polar orthorhombic (Pca21) HfO2, (011) film at +1% biaxial strain | DFT-LDA (remark: not checked against measurements) | average clamped static dielectric constant 21.9 | ε_zz^S (static, z along the film normal) 22.6 | average high-frequency dielectric constant ε_∞ 5.15 | ε_aa(0) at fixed strain, a being the long axis 19.8 | static relative permittivity ε_r along the b axis at constant strain 24.1 | static dielectric constant along the polar c axis at fixed strain 21.8
anatase TiO2 with 2 La for Ti and 2 interstitial H in 8 formula units, lowest arrangement found, stress-free, space group P-1, the ideal anatase cell's axes a ≤ b, single domain at 0 K and fixed strain | DFT-LDA (remark: the same calculation in r2SCAN+rVV10 missed its lab check; the anatase cell is partly reconstructed) | Tr(ε_static)/3 22.3 | ε_s along a 25.3 | static relative permittivity along the b axis 25.4 | static permittivity ε_c 16.2
t-phase ZrO₂ (space group P42/nmc), clamped to the polar phase's (011) plane at +3% biaxial strain, in its own lowest orientation | GGA-PBEsol (remark: the same calculation in r2SCAN+rVV10 missed its lab check; the tetragonal cell is distorted, and is tetragonal only on average; linear only in small fields) | average clamped static dielectric constant 32.9 | out-of-plane static permittivity at fixed strain, fourfold axis in plane 37.1 | lowest principal static dielectric constant at constant strain 19.5 | intermediate principal value of the clamped static dielectric tensor 37.1 | highest principal static k value at fixed strain 42.2
Ti-substituted Pca2₁ ZrO₂, 6.25% of cation sites, (111) film at -1% biaxial strain, one quasi-random Zr30Ti2O64 cell | DFT-LDA (remark: not checked against measurements) | average clamped static dielectric constant 25.4 | ε_zz^S (static, z along the film normal) 26.1 | average high-frequency dielectric constant ε_∞ 5.64 | ε_aa(0) at fixed strain, a being the long axis 22.0 | static relative permittivity ε_r along the b axis at constant strain 27.7 | static dielectric constant along the polar c axis at fixed strain 26.3
t-ZrO₂:Ga (P42/nmc) with 12.5% Ga on the cation sublattice and 3.12% charge-compensating V_O on the O sublattice, clamped to the polar phase's (001) plane at 0% biaxial strain, in its own lowest orientation, one quasi-random Zr28Ga4O62 cell | DFT-LDA (remark: the same calculation in r2SCAN+rVV10 missed its lab check; the tetragonal cell is distorted, and is tetragonal only on average) | average clamped static dielectric constant 31.4 | out-of-plane static permittivity at fixed strain, fourfold axis in plane 33.9 | lowest principal static dielectric constant at constant strain 24.2 | intermediate principal value of the clamped static dielectric tensor 33.2 | highest principal static k value at fixed strain 36.8
polar orthorhombic (Pca21) Hf0.5Zr0.5O2 with Y on 6.25% of the cation sites and compensating vacancies on 1.56% of the O sites, (111) film at -1% biaxial strain, one quasi-random Hf15Zr15Y2O63 cell | r2SCAN+rVV10 (remark: not checked against measurements) | average clamped static dielectric constant 22.2 | ε_zz^S (static, z along the film normal) 22.5 | average high-frequency dielectric constant ε_∞ 4.82 | ε_aa(0) at fixed strain, a being the long axis 19.3 | static relative permittivity ε_r along the b axis at constant strain 23.3 | static dielectric constant along the polar c axis at fixed strain 24.1
Ge-substituted Pca2₁ Hf₀.₅Zr₀.₅O₂, 6.25% of cation sites, (111) film at -1% biaxial strain, one quasi-random Hf15Zr15Ge2O64 cell | r2SCAN meta-GGA (remark: not checked against measurements) | average clamped static dielectric constant 24.8 | ε_zz^S (static, z along the film normal) 26.6 | average high-frequency dielectric constant ε_∞ 4.82 | ε_aa(0) at fixed strain, a being the long axis 19.5 | static relative permittivity ε_r along the b axis at constant strain 27.1 | static dielectric constant along the polar c axis at fixed strain 27.7
HfO₂:Si (12.5 cat%) in the monoclinic P21/c phase, stress-free, one quasi-random Hf28Si4O64 cell | r2SCAN+rVV10 (remark: the monoclinic phase is strongly distorted) | average clamped static dielectric constant 19.5 | lowest principal static dielectric constant at constant strain 15.0 | intermediate principal value of the clamped static dielectric tensor 19.9 | highest principal static k value at fixed strain 23.7
t-Hf₀.₅Zr₀.₅O₂:Al (P42/nmc) with 6.25% Al on the cation sublattice and 1.56% charge-compensating V_O on the O sublattice, clamped to the polar phase's (111) plane at +2% biaxial strain, in its own lowest orientation, one quasi-random Hf15Zr15Al2O63 cell | r2SCAN meta-GGA (remark: the same calculation in r2SCAN+rVV10 missed its lab check; the tetragonal cell is distorted, and is tetragonal only on average) | average clamped static dielectric constant 40.0 | strain-clamped static relative permittivity normal to the film, c axis at about 55° to the normal 35.8 | lowest principal static dielectric constant at constant strain 18.4 | intermediate principal value of the clamped static dielectric tensor 41.3 | highest principal static k value at fixed strain 60.2
tetragonal Hf₀.₅Zr₀.₅O₂:La,W (P42/nmc, 12.5% La and 6.25% W relative to all cations), stress-free, one quasi-random Hf13Zr13La4W2O64 cell | r2SCAN meta-GGA (remark: the same calculation in r2SCAN+rVV10 missed its lab check; the tetragonal cell is distorted, and is tetragonal only on average) | average clamped static dielectric constant 32.1 | lowest principal static dielectric constant at constant strain 22.4 | intermediate principal value of the clamped static dielectric tensor 34.9 | highest principal static k value at fixed strain 38.9
defective SrTiO₃ in the perovskite structure with 1 O vacancy and 2 Ti-site Y per 4 f.u., lowest arrangement found, stress-free, space group Pm, pseudocubic axes a ≤ b ≤ c, single domain at 0 K and fixed strain | r2SCAN+rVV10 with PBEsol's Born charges and ε∞ (remark: this method missed its lab check; omits the quantum motion that keeps real SrTiO3 non-polar) | Tr(ε_static)/3 20.6 | ε_s along a 24.1 | static relative permittivity along the b axis 21.3 | static permittivity ε_c 16.5
t-ZrO₂:Al (P42/nmc) with 6.25% Al on the cation sublattice and 1.56% charge-compensating V_O on the O sublattice, clamped to the polar phase's (001) plane at 0% biaxial strain, in its own lowest orientation, one quasi-random Zr30Al2O63 cell | r2SCAN+rVV10 (remark: this method missed its lab check) | average clamped static dielectric constant 42.2 | out-of-plane static permittivity at fixed strain, fourfold axis in plane 52.3 | lowest principal static dielectric constant at constant strain 18.9 | intermediate principal value of the clamped static dielectric tensor 48.9 | highest principal static k value at fixed strain 58.9
(111) SrTiO₃/SrZrO₃ perovskite SL, 1 and 3 cation planes in turn, stress-free, space group P21/c, pseudocubic axes a ≤ b ≤ c, single domain at 0 K and fixed strain | DFT-LDA (remark: not checked against measurements; omits the quantum motion that keeps real SrTiO3 non-polar) | Tr(ε_static)/3 47.8 | static permittivity ε_⊥ perpendicular to the layers 44.3 | ε_s along a 50.5 | static relative permittivity along the b axis 46.4 | static permittivity ε_c 46.4
orthorhombic Pca2_1 Hf₀.₅Zr₀.₅O₂ with Y and Ti on 6.25% and 3.12% of the cation sites and compensating V_O on 1.56% of the O sites, stress-free, one quasi-random Zr15Hf14Y2TiO63 cell | HSE06 hybrid DFT | average clamped static dielectric constant 24.7 | ε_aa(0) at fixed strain, a being the long axis 20.2 | static relative permittivity ε_r along the b axis at constant strain 24.9 | static dielectric constant along the polar c axis at fixed strain 29.0
HfO₂:Ce (6.25 cat%) in the monoclinic P21/c phase, clamped to the polar phase's (001) plane at +3% biaxial strain, in its own lowest orientation, one quasi-random Hf30Ce2O64 cell | r2SCAN meta-GGA (remark: not checked against measurements) | average clamped static dielectric constant 19.2 | static permittivity normal to the film at fixed strain, with its long axis in the film's plane and its twofold axis in the film's plane 21.1 | average high-frequency dielectric constant ε_∞ 4.66 | lowest principal static dielectric constant at constant strain 16.4 | intermediate principal value of the clamped static dielectric tensor 19.9 | highest principal static k value at fixed strain 21.2
anatase TiO₂:N,F (1 N and 1 F at O sites, 8-formula-unit cell), lowest arrangement found, stress-free, space group Cmm2, the ideal anatase cell's axes a ≤ b, single domain at 0 K and fixed strain | DFT-LDA (remark: the same calculation in r2SCAN+rVV10 missed its lab check) | Tr(ε_static)/3 43.0 | ε_s along a 48.7 | static relative permittivity along the b axis 54.7 | static permittivity ε_c 25.7
t-Hf₀.₅Zr₀.₅O₂:Pb (P42/nmc) with 6.25% Pb on the cation sublattice and 3.12% charge-compensating V_O on the O sublattice, stress-free, one quasi-random Hf15Zr15Pb2O62 cell | r2SCAN+rVV10 (remark: this method missed its lab check; the tetragonal cell is distorted, and is tetragonal only on average) | average clamped static dielectric constant 28.0 | lowest principal static dielectric constant at constant strain 24.9 | intermediate principal value of the clamped static dielectric tensor 27.7 | highest principal static k value at fixed strain 31.4
anatase TiO2 with 1 Mg for Ti and 1 interstitial Mg in 16 formula units, lowest arrangement found, stress-free, space group Pmm2, the ideal anatase cell's axes a ≤ b, single domain at 0 K and fixed strain | DFT-LDA (remark: the same calculation in r2SCAN+rVV10 missed its lab check; the cell is polar, so this may be a frozen ferroelectric's response) | Tr(ε_static)/3 52.7 | ε_s along a 71.4 | static relative permittivity along the b axis 62.3 | static permittivity ε_c 24.2
ZrO₂ (polar orthorhombic, No. 29) doped with La and Ta on 6.25% and 6.25% of the cation sites respectively, (001) film at +2% biaxial strain, one quasi-random Zr28La2Ta2O64 cell | DFT-LDA (remark: not checked against measurements) | average clamped static dielectric constant 28.9 | ε_zz^S (static, z along the film normal) 29.4 | average high-frequency dielectric constant ε_∞ 5.52 | ε_aa(0) at fixed strain, a being the long axis 24.0 | static relative permittivity ε_r along the b axis at constant strain 33.1 | static dielectric constant along the polar c axis at fixed strain 29.4
HfO₂ (polar orthorhombic, No. 29) doped with Gd and Ta on 12.5% and 12.5% of the cation sites respectively, stress-free, one quasi-random Hf24Gd4Ta4O64 cell | GGA-PBEsol | average clamped static dielectric constant 24.4 | ε_aa(0) at fixed strain, a being the long axis 21.5 | static relative permittivity ε_r along the b axis at constant strain 27.2 | static dielectric constant along the polar c axis at fixed strain 24.4
Hf₀.₅Zr₀.₅O₂:La,Sc (P21/c monoclinic), La on 6.25% and Sc on 6.25% of cation sites, compensating vacancies on 3.12% of O sites, stress-free, one quasi-random Hf14Zr14La2Sc2O62 cell | r2SCAN meta-GGA | average clamped static dielectric constant 19.4 | lowest principal static dielectric constant at constant strain 16.6 | intermediate principal value of the clamped static dielectric tensor 20.1 | highest principal static k value at fixed strain 21.5
(111) SrTiO₃/CaTiO₃ perovskite SL, 3 and 1 cation planes in turn, stress-free, space group R3, pseudocubic axes a ≤ b ≤ c, single domain at 0 K and fixed strain | GGA-PBEsol (remark: the same calculation in r2SCAN+rVV10 missed its lab check; functionals disagree over twofold along one direction; functionals disagree on how polar it is; the cell is polar, so this may be a frozen ferroelectric's response; omits the quantum motion that keeps real SrTiO3 non-polar) | Tr(ε_static)/3 116 | static permittivity ε_⊥ perpendicular to the layers 84.6 | ε_s along a 115 | static relative permittivity along the b axis 116 | static permittivity ε_c 118
rutile TiO2 with 1 Ca for Ti and 2 Ta for Ti in 16 formula units, lowest arrangement found, stress-free, space group P1, the ideal rutile cell's axes a ≤ b, single domain at 0 K and fixed strain | r2SCAN+rVV10 with PBEsol's Born charges and ε∞ (remark: this method missed its lab check; the rutile cell can't hold a distortion that may lower it; functionals disagree on how polar it is; the cell is polar, so this may be a frozen ferroelectric's response; undoped rutile TiO2 comes out much too soft) | Tr(ε_static)/3 174 | ε_s along a 139 | static relative permittivity along the b axis 140 | static permittivity ε_c 243
Ti-substituted Pca2₁ HfO₂, 12.5% of cation sites, (111) film at 0% biaxial strain, one quasi-random Hf28Ti4O64 cell | r2SCAN+rVV10 (remark: not checked against measurements) | average clamped static dielectric constant 25.2 | ε_zz^S (static, z along the film normal) 24.9 | average high-frequency dielectric constant ε_∞ 5.01 | ε_aa(0) at fixed strain, a being the long axis 21.9 | static relative permittivity ε_r along the b axis at constant strain 27.4 | static dielectric constant along the polar c axis at fixed strain 26.4